Q: What does DFT (r2SCAN) give for Mn3Al4 (Immm)?
A: The electronic density of states near the Fermi level (within about 0.2 eV) is 0.400 states/eV per atom, the spin polarization around the Fermi energy is -30.44 % and the maximum local spin moment is 3.289 μB.

Q: What does DFT-PBEsol give for cubic Mo₄Cr₃WMn₄Al₄ (P4̄3m, cubic)?
A: The lattice constant a is 5.944 Å, the mass density is 8.313 g/cm^3 and the mean nearest-neighbour distance is 2.553 Å.

Q: What does DFT (r2SCAN) give for monoclinic WTa₂Al₈ (C2/m, monoclinic) (-3% uniaxial strain along [001])?
A: The mean atomic volume is 15.3 A^3/atom.

Task: estimate the SevenNet-0 (machine-learned potential) result for orthorhombic BaAg₂MnS₄ (I222, orthorhombic) (remark: doubtful: it relaxed to a cell whose proportions differ from the given one's by over 8%).
Answer: incompressibility 35 GPa